Calculations on adsorbed SiH$_3$SiH$_2$ on Si-terminated Mo$_3$Si(110) carrying 17.7 pre-adsorbed F per nm² (simulation cell of 1.35 nm² in the surface plane) with rev-vdW-DF2 (remark: this method missed its lab check on clean surfaces; the surface itself rearranges; the layer rearranges into a higher form than its reference, and a lower one may exist; an adsorbed state may be short-lived) yield a formation energy referenced to gas-phase SiH$_4$ and H$_2$ of 1.46 eV.